Hf3Nb2CN4 (R-3m); PET-OMAD-S (machine-learned potential); formation energy from the elements -1.55 eV atom⁻¹
potassium bismuth oxide KBiO2 (R-3m), external pressure of 5 GPa; PBEsol; electron effective mass m* 0.33 m_0
strontium titanium tin oxide Sr2TiSnO6 (P4/mmm), sheared by +3.38% between the [001] and [100] axes; PBEsol (remark: doubtful); directional harmonic mean hole mass ⟨1/mh*⟩⁻¹ 1.112 m_0
Mn-Ru-Pd compound MnRuPd2 (Pmmm); PBE (remark: not the ground state); near-Fermi-level density of states (DOS, window half-width ≈ 0.2 eV) 1.117 states/eV per atom; average vF 2.604 10⁵ m/s; spin polarization near EF 3.61 %; largest local magnetic moment (spin contribution) 3.685 Bohr magnetons
BiSbTe3, sheet; PBE; CBM depth below vacuum 4.44 eV
Au-Cu-In-Sn compound Au2CuInSn4 (P2/m), +2.25% axial strain in the [100] direction; MACE-MPA-0 (machine-learned potential); cell volume per atom 24.5 Å³/atom
palladium platinum silicide PdPtSi (P-62m); PET-OMat-S (machine-learned potential); polycrystalline shear modulus in the Voigt-Reuss-Hill approximation 52.11 GPa; polycrystalline Young's modulus (Hill) 143.2 GPa; elastic stiffness coefficient c11 268.1 GPa; elastic stiffness coefficient c12 189.0 GPa; elastic stiffness coefficient c13 153.2 GPa; elastic stiffness coefficient c33 207.8 GPa
zirconium niobium nitride ZrNbN2 (P4/mmm); PBE; minimum optical phonon frequency ω_min at the Γ point (imaginary modes negative) 151.4 1/cm